First-principles data

non-crystalline In–Ga–Zn oxide with [In]:[Ga]:[Zn] = 4:2:3, Zn atom (bonded to 5 O at 1.99 to 2.14 Å), melt-quench model no. 1, without defects by HSE06 on r2SCAN geometries (remark: such values missed their lab check; a learned potential made the glass) -> quadrupole coupling C_Q of ⁶⁷Zn -10.3 MHz
wurtzite GaN with Zn on 8.33% of the cation sites and Hf on 8.33% of the cation sites, stress-free, one quasi-random Ga40Zn4Hf4N48 cell, uniform polarization reversal through the layered hexagonal structure by HSE06 on r2SCAN+rVV10 geometries (remark: not checked against measurements) -> switching barrier 363.9 meV per formula unit
the gas-phase dissociative ionization e⁻ + PMe2(iPr) → PMe2 + iPr⁺ + 2 e⁻ by PBE0-D3(BJ)//ωB97X-D3(BJ) (remark: not checked against measurements) -> thermochemical threshold energy at 0 K 10.12 eV
rutile TiO2 with 2 Ta for Ti and 2 N for O in 8 formula units, lowest arrangement found, stress-free, space group P1, the ideal rutile cell's axes a ≤ b by GGA-PBEsol (remark: not checked against measurements) -> lattice constant a 4.656 Å, lattice constant b 4.656 Å, lattice constant c 2.983 Å, volume per formula unit 32.32 Å³, largest deviation of a cell angle from 90° 0.1 degrees
β-Si3N4 [P63/m], Os on Si's site, net spin 1 μB at charge -1 and 0 μB at charge -2, in a metastable form at charge -1 by DD-r2SCAN (remark: one charge is never the lowest (negative U); the spin is unsure; such values missed their lab check) -> emission width at 0 K (electron capture at charge -1) 0.51 eV, emission width at 0 K (hole capture at charge -2) 0.49 eV
Y,Si-codoped t-HfO2 (P42/nmc) with 6.25% Y and 3.12% Si on the cation sublattice and 1.56% of O sites vacant for charge compensation, stress-free, Hf29Y2SiO63 SQS supercell, one configuration by HSE (remark: not checked against measurements; the tetragonal cell is distorted, and is tetragonal only on average) -> calculated band gap (counting any defect levels) 6.0 eV
reaction RuOF4(g) + 2 HCHO(g) → Ru(s) + CO2(g) + CO(g) + 4 HF(g) by RPBE//rev-vdW-DF2 (remark: this method missed its lab check, putting depositions too far uphill) -> electronic reaction energy -4.59 eV, reaction free energy with each gas at 1 bar (200 °C) -6.46 eV, reaction free energy with each gas at 1 bar (300 °C) -6.85 eV, reaction free energy with each gas at 1 bar (400 °C) -7.23 eV
La-doped tetragonal (P42/nmc) ZrO2 with La on 12.5% of cation sites and compensating vacancies on 3.12% of O sites, polar-phase (001) in-plane lattice, ε∥ = -2%, this phase in its lowest-energy epitaxial orientation, single quasirandom Zr28La4O62 supercell by GGA-PBEsol (remark: the same calculation in r2SCAN+rVV10 missed its lab check; the tetragonal cell is distorted, and is tetragonal only on average) -> mean static permittivity (at fixed strain) 37.7, static permittivity normal to the film (at fixed strain, with its fourfold axis along the film's normal) 25.6, lowest principal static permittivity (at fixed strain) 24.9, middle principal static permittivity (at fixed strain) 36.4, highest principal static permittivity (at fixed strain) 51.7
H3PO4-promoted Si–N bond cleavage by H2O in aqueous solution at a SiH-NH corner of the silicon nitride model cage Si4(NH)6 (H on the other corners), explicit solvation by 3 further H2O, 1 mol dm⁻³ etchant, by an associative mechanism by LC-ωPBE-D3(BJ)/SMD//B3LYP-D4 (remark: this method missed its lab check; in ωB97M-V/SMD it lies below a neighboring minimum, so is no barrier from that side) -> Gibbs energy of the second transition state relative to the separated reactants (Si-N breaks and H transfer, 25 °C) -27.9 kJ/mol
shorted thin-film capacitor of wurtzite-structured Al0.67Sc0.33N(0001) with Zr-terminated ZrN(111) as top and bottom electrodes, single-domain film of 8 cation layers, zigzag-chain ordering of the minority cation, abrupt interfaces, rocksalt ZrN coherently strained to the film by PBEsol on r2SCAN+rVV10 geometries (remark: not checked against measurements; a band edge may be pinned at the Fermi level) -> out-of-plane electric field in the film (negative if it opposes the polarization) -2.3 MV/cm
amorphous In-Ga-Zn oxide (In:Ga:Zn = 1:3:2), Ga atom (bonded to 4 O; 3.45 Å from the defect) at an O vacancy holding two H (charge +2; as one H on metal and a hydroxyl; the missing O was bonded to 1 In, 1 Ga and 2 Zn; nearest metals Ga at 1.7 Å, Zn at 2.1 Å, Zn at 2.3 Å, In at 2.8 Å and Ga at 3.5 Å) by HSE06 on r2SCAN geometries (remark: such values missed their lab check; a learned potential made the glass) -> quadrupole coupling C_Q of ⁷¹Ga 19.1 MHz
CH3Cl adsorbed on Si/Ti-terminated Ti5Si3(0001) by RPBE//rev-vdW-DF2 (remark: the same calculation in rev-vdW-DF2 missed its lab check; the program warned about an electronic state; some starts fell apart, so it may be short-lived) -> adsorption energy (negative if bound) -0.20 eV, formation energy (against CH4(g), HCl(g) and H2(g)) 0.74 eV